Computed values

Crystal & Symmetry & Case & Theory & IP [eV] \\
\hline
(112̄0) Al₂As₂GaSb surface & P3m1, trigonal & slab thickness = 8.4 Å & rev-vdW-DF2 & 5.2 \\